{"compound": "monoclinic AlGaNP", "space_group": "Pm, No. 6", "system": "sheared by +6.75% between the [010] and [100] axes", "method": "PBEsol", "density of states within about 0.2 eV of the Fermi level [states/eV per atom]": 0.077, "energy relative to the unstrained cell [meV/atom]": 10.89, "shear stress [GPa]": 3.380}
{"compound": "Mg2Pb", "space_group": "Fm-3m", "system": "-0.75% biaxial strain in the (001) plane", "method": "PBEsol", "remark": "doubtful: the k-mesh, or the interpolation on it, may be too coarse", "density of states within about 0.2 eV of the Fermi level [states/eV per atom]": 0.104}
{"compound": "VPb3", "space_group": "Pm-3n", "method": "r2SCAN", "density of states within about 0.2 eV of the Fermi level [states/eV per atom]": 0.613, "spin polarisation near the Fermi level [%]": 11.82, "largest spin moment on one atom [μB]": 2.842}
{"compound": "trigonal MoTiN", "space_group": "P3m1, No. 156", "system": "in the TiMoC lattice", "method": "PBEsol", "density of states within about 0.2 eV of the Fermi level [states/eV per atom]": 0.433, "mean Fermi velocity [10⁵ m/s]": 4.853, "Drude plasma energy (mean over directions) [eV]": 4.962, "Drude plasma energy (in the basal plane) [eV]": 4.846, "Drude plasma energy (along c) [eV]": 5.186, "resistivity times mean free path, ρλ (mean over directions) [10⁻¹⁶ Ω m²]": 10.67}
{"compound": "tetragonal Cd2Hg2O3Te", "space_group": "P4/mmm, No. 123", "method": "PBEsol", "remark": "doubtful", "density of states within about 0.2 eV of the Fermi level [states/eV per atom]": 0.216}
{"compound": "HfMoN2", "space_group": "Pnnm", "system": "+1% uniaxial strain along [010]", "method": "PBE", "density of states within about 0.2 eV of the Fermi level [states/eV per atom]": 0.409}
{"compound": "tetragonal CoFeMn", "space_group": "I4mm, No. 107", "method": "PBE", "density of states within about 0.2 eV of the Fermi level [states/eV per atom]": 1.159, "mean Fermi velocity [10⁵ m/s]": 2.779, "spin polarisation near the Fermi level [%]": 36.47, "largest spin moment on one atom [μB]": 2.365}
{"compound": "Hf3V2N5", "space_group": "Immm", "method": "PBE", "density of states within about 0.2 eV of the Fermi level [states/eV per atom]": 0.487, "spin polarisation near the Fermi level [%]": 32.39, "largest spin moment on one atom [μB]": 1.274}
{"compound": "orthorhombic InNiZr2Cd", "space_group": "Cmmm, No. 65", "method": "PBE", "density of states within about 0.2 eV of the Fermi level [states/eV per atom]": 0.613}
{"compound": "tetragonal AuCeSb2", "space_group": "P4/nmm, No. 129", "method": "PBEsol", "remark": "doubtful", "density of states within about 0.2 eV of the Fermi level [states/eV per atom]": 1.163, "spin polarisation near the Fermi level [%]": 63.48}
{"compound": "trigonal AlCoAg2", "space_group": "P3m1, No. 156", "system": "under an applied pressure of 2.5 GPa", "method": "SCAN", "density of states within about 0.2 eV of the Fermi level [states/eV per atom]": 0.386, "mean Fermi velocity [10⁵ m/s]": 5.863, "spin polarisation near the Fermi level [%]": -14.76, "largest spin moment on one atom [μB]": 1.487}
{"compound": "B1 titanium carbide", "method": "LDA", "density of states within about 0.2 eV of the Fermi level [states/eV per atom]": 0.155, "mean Fermi velocity [10⁵ m/s]": 5.525}
{"compound": "orthorhombic Ni3PtCo2Fe2", "space_group": "Pmm2, No. 25", "system": "uniaxial strain ∥ [100]: -1.6%", "method": "PBE", "density of states within about 0.2 eV of the Fermi level [states/eV per atom]": 0.751, "spin polarisation near the Fermi level [%]": -58.15, "largest spin moment on one atom [μB]": 2.970, "energy relative to the unstrained cell [meV/atom]": 1.504, "uniaxial stress, positive in tension [GPa]": -2.354}
{"compound": "trigonal ReSSe", "space_group": "P-3m1, No. 164", "system": "-1% (0001) biaxial strain", "method": "rev-vdW-DF2", "density of states within about 0.2 eV of the Fermi level [states/eV per atom]": 0.619}
{"compound": "hexagonal MoTaS4", "space_group": "P-6m2, No. 187", "system": "+0.5% (0001) biaxial strain", "method": "revPBE+SOC", "density of states within about 0.2 eV of the Fermi level [states/eV per atom]": 0.373}
{"compound": "tetragonal Au2Mn", "space_group": "I4/mmm, No. 139", "method": "r2SCAN", "density of states within about 0.2 eV of the Fermi level [states/eV per atom]": 0.317, "mean Fermi velocity [10⁵ m/s]": 8.686, "spin polarisation near the Fermi level [%]": -13.41, "largest spin moment on one atom [μB]": 4.123, "lab value": "ordered moment = 3.04 μB (tetragonal, for Mn, 290 K)"}
{"compound": "orthorhombic MoTa", "space_group": "Cmmm, No. 65", "system": "-0.8% (001) biaxial strain", "method": "PBEsol", "density of states within about 0.2 eV of the Fermi level [states/eV per atom]": 0.667, "mean Fermi velocity [10⁵ m/s]": 6.990, "energy relative to the unstrained cell [meV/atom]": 2.026, "mean in-plane stress, positive in tension [GPa]": -2.730}
{"compound": "orthorhombic Al3Cu2Ag", "space_group": "Fmm2, No. 42", "system": "+1.6% (001) biaxial strain", "method": "r2SCAN", "density of states within about 0.2 eV of the Fermi level [states/eV per atom]": 0.279, "energy relative to the unstrained cell [meV/atom]": 3.244, "mean in-plane stress, positive in tension [GPa]": 2.339}
{"compound": "beta-titanium", "system": "under an applied pressure of 3 GPa", "method": "r2SCAN", "density of states within about 0.2 eV of the Fermi level [states/eV per atom]": 2.128, "mean Fermi velocity [10⁵ m/s]": 3.128}
{"compound": "tetragonal Ni6CoMn", "space_group": "P4/mmm, No. 123", "method": "r2SCAN", "density of states within about 0.2 eV of the Fermi level [states/eV per atom]": 0.691, "spin polarisation near the Fermi level [%]": -56.50, "largest spin moment on one atom [μB]": 3.613}
{"compound": "hexagonal Ni2LaSi3", "space_group": "P6/mmm, No. 191", "method": "LAK", "density of states within about 0.2 eV of the Fermi level [states/eV per atom]": 0.460}
{"compound": "B2 CuPd", "space_group": "Pm-3m, No. 221", "method": "PW91", "remark": "doubtful", "density of states within about 0.2 eV of the Fermi level [states/eV per atom]": 0.609}
{"compound": "tetragonal IrNiRuTi", "space_group": "P4mm, No. 99", "method": "PBEsol", "density of states within about 0.2 eV of the Fermi level [states/eV per atom]": 0.943, "mean Fermi velocity [10⁵ m/s]": 2.361}
{"compound": "tetragonal NiCoSi4", "space_group": "P4/mmm, No. 123", "method": "PBE", "density of states within about 0.2 eV of the Fermi level [states/eV per atom]": 0.185}